First-principles data

When orthorhombic ordered YFe2Si0.5Ge1.5 [Amm2] is calculated with r2SCAN (remark: doubtful: it relaxed to a cell whose proportions differ from the given one's by over 8%), the energy of mixing from YFe2Ge2 and YFe2Si2 in the I4/mmm structure is -22.33 meV/atom, the Poisson's ratio (Hill average) is 0.273, the longitudinal speed of sound in a polycrystal is 5.559 km/s, the transverse speed of sound in a polycrystal is 3.108 km/s and the elastic Debye temperature is 405.4 K.